DFT results

| Compound | System | Theory | Lowest optical-branch frequency at the BZ center (negative for an imaginary mode) [cm-1] |
|---|---|---|---|
| InS | ultrathin sheet | PET-OMat-S (machine-learned potential) | 35.58 |